gas-phase dissociation AlMe2(nPr)⁺ → AlMe(nPr)⁺ + CH3 by ωB97M-V//ωB97X-D3(BJ) (remark: not checked against measurements) -> dissociation energy at 0 K 1.12 eV
gas-phase dissociation Ru(CO)4(PMe3)⁺ → Ru(CO)4 + PMe3⁺ by ωB97M-V//ωB97X-D3(BJ) (remark: not checked against measurements) -> dissociation energy at 0 K 3.10 eV
the gas-phase dissociation BMe2Cl⁺ → BMe2⁺ + Cl by ωB97M-V//ωB97X-D3(BJ) (remark: not checked against measurements) -> dissociation energy at 0 K 1.02 eV
gas-phase dissociation Si(OtBu)⁻ → Si⁻ + OtBu by ωB97M-V//ωB97X-D3(BJ) (remark: not checked against measurements) -> dissociation energy at 0 K 3.66 eV
CoCl(CO)⁺ formation via neutral loss of CO from CoCl(CO)₂⁺ in the gas phase by ωB97M-V//ωB97X-D3(BJ) (remark: not checked against measurements) -> dissociation energy at 0 K 1.13 eV
gas-phase dissociation InF3(C2H4)⁻ → InF2(C2H4)⁻ (as loosely held pieces) + F by ωB97M-V//ωB97X-D3(BJ) (remark: not checked against measurements) -> dissociation energy at 0 K 3.55 eV
gas-phase dissociation GaMe(OiPr)⁺ → Ga(OiPr) + CH3⁺ by ωB97M-V//ωB97X-D3(BJ) (remark: not checked against measurements) -> dissociation energy at 0 K 4.26 eV
the gas-phase dissociation SnMe2(NH2)⁻ → SnMe2 + NH2⁻ by ωB97M-V//ωB97X-D3(BJ) (remark: not checked against measurements) -> dissociation energy at 0 K 3.06 eV
dissociation of gaseous CF₃CH₂CHF₂⁺ into CHF₂CH₂CF₂ and F⁺, parent molecule: 1,1,1,3,3-pentafluoropropane by ωB97M-V//ωB97X-D3(BJ) (remark: not checked against measurements; the ion is at best metastable) -> dissociation energy at 0 K 10.88 eV
TaOI₂⁻(g) → TaI₂(g) + O⁻(g) by ωB97M-V//ωB97X-D3(BJ) (remark: not checked against measurements; a ground state's spin is unsure) -> dissociation energy at 0 K 8.69 eV
the gas-phase dissociation VOCl⁺ → VO + Cl⁺ by ωB97M-V//ωB97X-D3(BJ) (remark: not checked against measurements) -> dissociation energy at 0 K 8.61 eV
gas-phase dissociation AuMe3⁺ → AuMe2⁺ + CH3 by ωB97M-V//ωB97X-D3(BJ) (remark: not checked against measurements) -> dissociation energy at 0 K 0.97 eV
gas-phase dissociation Cu(thd)⁻ → Cu⁻ + thd, thd: 2,2,6,6-tetramethyl-3,5-heptanedionato by ωB97M-V//ωB97X-D3(BJ) (remark: not checked against measurements) -> dissociation energy at 0 K 2.78 eV
gas-phase dissociation SiMe2(OtBu)⁺ → SiMe(OtBu) + CH3⁺ by ωB97M-V//ωB97X-D3(BJ) (remark: not checked against measurements) -> dissociation energy at 0 K 6.24 eV
gas-phase dissociation MgH(OMe)⁻ → Mg(OMe)⁻ + H by ωB97M-V//ωB97X-D3(BJ) (remark: not checked against measurements) -> dissociation energy at 0 K 1.90 eV
gas-phase dissociation RuCpMe(CO)2⁻ → RuMe(CO)2 + Cp⁻ by ωB97M-V//ωB97X-D3(BJ) (remark: not checked against measurements) -> dissociation energy at 0 K 2.47 eV
ScCl₂Br⁻(g) → ScCl₂(g) + Br⁻(g) by ωB97M-V//ωB97X-D3(BJ) (remark: not checked against measurements; unsure, as CCSD(T) disagrees) -> dissociation energy at 0 K 3.11 eV
bond cleavage in gaseous WF₃Cl₃⁻ yielding WF₃Cl₂⁻ and a neutral Cl atom by ωB97M-V//ωB97X-D3(BJ) (remark: not checked against measurements) -> dissociation energy at 0 K 3.53 eV
dissociation of gaseous ReO₂F₃⁺ into ReO₂F₂ and F⁺ by ωB97M-V//ωB97X-D3(BJ) (remark: not checked against measurements) -> dissociation energy at 0 K 8.60 eV
unimolecular decomposition of the free YCl₃(PH₃) cation to Cl + YCl₂(PH₃)⁺ by ωB97M-V//ωB97X-D3(BJ) (remark: not checked against measurements) -> dissociation energy at 0 K 1.55 eV
gas-phase dissociation c-Si5H10⁻ → H9Si5⁻ (SMILES [SiH]1[SiH2][SiH2][SiH2][SiH2]1) + H, parent molecule: cyclopentasilane by ωB97M-V//ωB97X-D3(BJ) (remark: not checked against measurements) -> dissociation energy at 0 K 1.46 eV
gas-phase dissociation TaMe3⁻ → TaMe2 + CH3⁻ by ωB97M-V//ωB97X-D3(BJ) (remark: not checked against measurements; a ground state's spin is unsure) -> dissociation energy at 0 K 3.28 eV
unimolecular decomposition of the free SnCl₂(OH)₂ cation to Cl + SnCl(OH)₂⁺ by ωB97M-V//ωB97X-D3(BJ) (remark: not checked against measurements) -> dissociation energy at 0 K 1.06 eV
TaO(OH)⁺ → OH⁺ + TaO (gas phase) by ωB97M-V//ωB97X-D3(BJ) (remark: not checked against measurements) -> dissociation energy at 0 K 10.32 eV